Calculated properties

In-Ga-O in the amorphous phase (In:Ga at. ratio 3:1), In atom (bonded to 6 O at 2.07 to 2.43 Å), defect-free, quenched sample 5
functional: LAK on r²SCAN geometries
remark: such values missed their lab check, which had only other elements; a learned potential made the glass
¹¹⁵In C_Q: 340 MHz

AlN (space group P6_3mc) doped with 6.7×10²⁰ cm⁻³ of S replacing 1.39% of the N atoms, periodic array of neutral dopants, at the undoped r2SCAN lattice, site symmetry m, no spin-orbit coupling
functional: LAK on r²SCAN geometries
remark: not checked against measurements; other states lie between the host-like edges
calculated Eg(doped) − Eg(undoped), taken between host-like band edges: 0.044 eV

elementary step MoCl5* → MoCl4* + Cl* on H-covered Mo(321) with 10.8 preadsorbed H atoms per nm², 1.11 nm² cell
functional: RPBE//rev-vdW-DF2
remark: the saddle has no imaginary mode on a rigid slab; the layer rearranges into a higher form than its reference, and a lower one may exist; the clean surface was searched harder than the layer; the clean surface's value is doubtful; further bonds break past the saddle
transition-state destabilisation relative to the clean surface, both energies referenced to the gas (positive = less stable): 2.15 eV

bare a-InGaZnO4, etch step (*Br)(*OH)GaBr2 → the surface without it + GaBr3(g) (GaBr3 leaving; once the site has reacted with 3 HBr), at the Ga that starts bonded to O at 1.93, Br at 2.28, Br at 2.28 and Br at 2.39 Å, whose 1.93 Å bond breaks, 1.16 nm² cell
functional: HSE06-D3(BJ)//r²SCAN+rVV10
remark: not checked against measurements; it's only for a move to another site; one patch of a glass that a learned potential made; the saddle may be that of another motion
Ea: 1.62 eV
reverse barrier from the adsorbed products: 1.61 eV
overall reaction barrier, taken as the greatest climb from any state to a later one on the energy profile including desorption: 2.44 eV

thermal ALD of CuAl2 on Al/Cu-terminated θ-CuAl2(101) from [Cu(iPr-amd)]2, then Al(CH3)2Cl, then H2, doses: 10 Pa for 2 s then 100 Pa for 10 s then 100 Pa for 10 s, with 5 s purges, iPr-amd: N,N'-diisopropylacetamidinate
functional: a mean-field microkinetic model on r²SCAN+rVV10//rev-vdW-DF2 (worse than guessing on published processes)
remark: this model missed its lab check; growth from the precursor alone may be false; the precursor already loosens a ligand as it lands; the model has no sink for the precursor's carbon, so any that stays limits growth; saturation is unsure, as dense layers rebuild the surface; self-limited growth, off the film's composition, with solid C favoured
net Al loading per cycle at T = 100 °C: 0.00 atoms/nm²
net Cu loading per cycle at T = 100 °C: 0.17 atoms/nm²

a-In–Ga–Zn–O with cation ratio In:Ga:Zn = 10:1:1, O atom (neighbours Ga at 1.90 Å (which has 4 O), Zn at 2.03 Å (5 O), In at 2.20 Å (3 O), In at 2.29 Å (5 O); 4.51 Å from the defect) at an O vacancy holding one H (charge 0; as H on metal; the missing O was bonded to 3 In and 1 Ga; nearest metals Ga at 1.8 Å, In at 2.3 Å, In at 2.5 Å, In at 2.8 Å and In at 3.5 Å)
functional: DFT-r2SCAN
remark: not checked against measurements; a learned potential made the glass; it may ionize in a larger cell; this form is never the stable one in HSE06
one-third of the trace of the ¹⁷O hyperfine tensor: -47.3 MHz
oxygen-17 principal hyperfine parameter A of smallest magnitude: -36.8 MHz
intermediate-magnitude principal value of the ¹⁷O hyperfine tensor: -36.9 MHz
principal ¹⁷O HFCC (largest in magnitude): -68.1 MHz

AlN (P63mc) with O on 1.39% of the N sites (6.7×10²⁰ cm⁻³), periodic array of neutral dopants, at the undoped r2SCAN lattice, no spin-orbit coupling
functional: DFT-r2SCAN
remark: not checked against measurements
dopant-induced VB edge shift (host-core reference): -0.028 eV
Bloch spectral weight of the VB edge: 98 %
O character at the top of the valence band: 0.2 %
dopant-induced CB edge shift (host-core reference): -0.171 eV
CBM spectral weight: 90 %
O contribution to the conduction band minimum: 3.7 %

α-phase Al2O3(0001) surface after hydroxylation, with an areal density of bridging OH of 15.3 nm⁻², reaction O-H* + (O)2AlEt* → (O)3Al* + C2H6 (later ligand exchange; following O-H* + AlEt3 → O-AlEt2* + C2H6 and then O-H* + O-AlEt2* → (O)2AlEt* + C2H6; the grafted Al is bonded to two O and one OH of the surface), 1.37 nm² cell
functional: RPBE//r²SCAN+rVV10
remark: r2SCAN+rVV10 missed its lab check on barriers
Ea: 1.11 eV
reverse barrier from the adsorbed products: 1.51 eV